r2SCAN+rVV10 shifted to the HSE06 gap predicts that C13H11FeNO [P-1, No. 2] has an onset of direct absorption at 1 per μm of 4.21 eV, a computed onset above band gap of 0.01 eV, an onset of direct absorption at 10 per μm of 4.29 eV, a direct absorption at 589 nm of 0.00 per μm and an efficiency of an ideal solar cell 0.5 μm thick by direct absorption of 0.0 %.
r2SCAN predicts that alpha-lithium amide has an electron mass (in the ab plane) of 0.58 m_e and an electron mass (along c) of 0.56 m_e.